{"formula": "KC₂PO₄N₄H₆", "sg": "Fdd2", "xc": "DFT-r2SCAN", "bulk elastic modulus [GPa]": 27}
{"formula": "GaMo₃Si₅", "sg": "C2", "xc": "DFT-r2SCAN", "bulk elastic modulus [GPa]": 211}
{"formula": "Cd₂HgSe₂S", "sg": "Cmc2₁", "xc": "r2SCAN+rVV10", "bulk elastic modulus [GPa]": 56}
{"formula": "Ga₂Y₄N", "sg": "I4/mmm", "xc": "DFT-r2SCAN", "bulk elastic modulus [GPa]": 77}
{"formula": "OsMoSi", "sg": "Pnma", "xc": "DFT-r2SCAN", "bulk elastic modulus [GPa]": 264}
{"formula": "Cd₂PdBa", "sg": "Cmcm", "xc": "DFT-r2SCAN", "bulk elastic modulus [GPa]": 41}
{"formula": "Nb₈Ta₁₃CsSi₁₄N₄₂", "sg": "P6̄", "xc": "DFT-r2SCAN", "bulk elastic modulus [GPa]": 91}
{"formula": "SnGa₂ZnAs₄", "sg": "I4̄", "xc": "r2SCAN+rVV10", "bulk elastic modulus [GPa]": 70}
{"formula": "ordered Mg₀.₂₅Zn₀.₇₅O", "sg": "P6₃mc", "xc": "DFT-r2SCAN", "bulk elastic modulus [GPa]": 143}
{"formula": "ordered Ga₀.₅Al₀.₅Te", "sg": "P6₃mc", "xc": "r2SCAN+rVV10", "bulk elastic modulus [GPa]": 26}
{"formula": "NiHf", "sg": "Pnma", "xc": "DFT-r2SCAN", "bulk elastic modulus [GPa]": 161}
{"formula": "AlFeGe₂O₇", "sg": "P1̄", "xc": "r2SCAN+U", "bulk elastic modulus [GPa]": 228}
{"formula": "VRu₂Si", "sg": "Fm3̄m", "xc": "DFT-r2SCAN", "bulk elastic modulus [GPa]": 274}
{"formula": "Ca₂LiSi₃", "sg": "P6/mmm", "xc": "DFT-PBEsol", "bulk elastic modulus [GPa]": 52}
{"formula": "PbZr3O8", "sg": "I-42m", "xc": "DFT-r2SCAN", "bulk elastic modulus [GPa]": 178}
{"formula": "Mo₃Ge", "sg": "P4/nmm", "xc": "DFT-r2SCAN", "bulk elastic modulus [GPa]": 232}